At the r²SCAN+rVV10 level, a gain peak (mostly the free N-H stretch of weakly hydrogen-bonded NH2 bonded to Hf and Si) in the infrared difference spectrum (after less before, reacting groups only, field normal to the surface, 20 cm-1 line width) of the step N-H* + Hf(NEtMe)4 → N-Hf(NEtMe)3* + HNEtMe on α-cristobalite SiO2(101) with 4.9 NH2 per nm² (1.6 nm² cell) (remark: not checked against measurements; one of several forms of this termination; the product may have lower forms) shows a per-cell gain in infrared absorption intensity, given as that of one equally tall line of 21 km/mol.
According to ωB97M-V without VV10//ωB97X-D3(BJ), gaseous CoS (name: cobalt monosulfide) (remark: not checked against measurements) has an average static electronic dipole polarizability of 8.91 Å³.